Computed values

hydroxylated α-Al2O3(1-102), with 4.1 terminal OH and 4.1 bridging OH per nm², after adsorbing 3.3 HF per nm², removal of one surface atom as H2O(g), 1.22 nm² slab cell
functional: RPBE//r2SCAN+rVV10
remark: not checked against measurements; an upper bound; the starting surface has a lower form
removal energy (at the easiest site found, with any ligands taken from the surface): 0.99 eV

B4 ZnO, N_O–Na_Zn, charge +2, spin 1, about C1 symmetry, nucleus: Zn with 3 O at 1.93 Å and 1 N at 2.08 Å, 2.08 Å from the atom with the most spin
functional: HSE06
remark: the isotropic part lacks core polarization
isotropic ⁶⁷Zn hyperfine coupling a: 6.72 MHz
axial ⁶⁷Zn hyperfine coupling b (A∥ = a + 2b): 3.27 MHz